DFT results

[r²SCAN+rVV10] PtZn3 [Pm-3m], platinum-site manganese, 1 in every 8 substituted: ΔE_sub = 1.2 eV
[BEEF-vdW] CuInPd4 [C2/m], palladium-site zinc (next to 2 Cu, 3 In and 7 Pd), 1 in every 24 substituted (remark: doubtful: it includes the strain energy of another functional's geometry): ΔE_sub = -0.3 eV
[PET-OMat-S (machine-learned potential)] ThSiSe [I4/mmm], In substituting for Si, 1 in 10: ΔE_sub = 0.6 eV
[WC] In2N4ScY [P21/m], yttrium-site lanthanum, 1 in every 4 substituted (remark: doubtful: it includes the strain energy of another functional's geometry): ΔE_sub = 1.4 eV
[vdW-DF] S8Sn2TiZr [P2/m], sulfur-site phosphorus (next to 2 Sn and 1 Ti), 1 in every 16 substituted (remark: doubtful: it includes the strain energy of another functional's geometry): ΔE_sub = 2.1 eV
[PBEsol] Ca6GaZn5 [C2/m], zinc-site magnesium (site 2 of 3), 1 in every 15 substituted: ΔE_sub = 0.3 eV
[PBEsol] antifluorite Li2O, lithium-site rhenium, 1 in every 32 substituted: ΔE_sub = 8.7 eV
[r2SCAN] Ge [P-3m1], substitutional titanium impurity, 1 in every 36 substituted (remark: doubtful): ΔE_sub = 1.2 eV
[r²SCAN-L] wurtzite SeZn [P63mc], zinc-site tantalum, 1 in every 24 substituted (remark: doubtful: it includes the strain energy of another functional's geometry): ΔE_sub = 3.3 eV
[PBEsol] HgS4Se2Zn5 [P1], zinc-site cadmium (site 1 of 5), 1 in every 10 substituted: ΔE_sub = 0.4 eV
[PBEsol] Cu3In2GaSe6 [C2], Cd substituting for Cu (site 2 of 4), 1 in 6: ΔE_sub = 0.3 eV
[r2SCAN] BGaIn2P4 [Pm], phosphorus-site arsenic (site 4 of 4), 1 in every 16 substituted: ΔE_sub = -0.2 eV
[HSE06] Al10MoNi [R-3], nickel-site rhodium, 1 in every 4 substituted: ΔE_sub = -1.9 eV
[PBEsol] herzenbergite (SSn), tin-site iridium, 1 in every 16 substituted: ΔE_sub = 2.3 eV
[HSE06] Ge2LaPt [P21/m], germanium-site aluminum (3-fold site), 1 in every 16 substituted (remark: doubtful: it includes the strain energy of another functional's geometry): ΔE_sub = 0.1 eV
[PBEsol] Mo2Ni3Ru3 [P-6m2], ruthenium-site platinum, 1 in every 9 substituted: ΔE_sub = -0.6 eV
[PET-OMat-S (machine-learned potential)] antifluorite GeMg2 [Fm-3m], magnesium-site cobalt, 1 in every 32 substituted: ΔE_sub = 1.5 eV
[MS-PBEl] Ba3GeO5 [P-43m], Cs substituting for Ba, 1 in 12 (remark: doubtful: it includes the strain energy of another functional's geometry): ΔE_sub = 3.5 eV
[PBEsol] Ruddlesden-Popper Ba2O4Zr [I4/mmm], zirconium-site iridium, 1 in every 5 substituted: ΔE_sub = 7.9 eV
[PBEsol] Au7In3 [P-3c1], gold-site mercury (next to 7 Au and 3 In), 1 in every 42 substituted: ΔE_sub = 0.3 eV
[r2SCAN] AuCaP [P63/mmc], phosphorus-site silicon, 1 in every 8 substituted: ΔE_sub = 0.7 eV
[r2SCAN] chalcopyrite BCuSe2, boron-site gallium, 1 in every 8 substituted: ΔE_sub = -1.1 eV
[HSE06] 2H beta-CCuNS, copper-site gallium, 1 in every 8 substituted (remark: doubtful: it includes the strain energy of another functional's geometry): ΔE_sub = 1.1 eV
[PET-OMat-S (machine-learned potential)] CuMgPtSc [F-43m], platinum-site gallium, 1 in every 8 substituted: ΔE_sub = 1.5 eV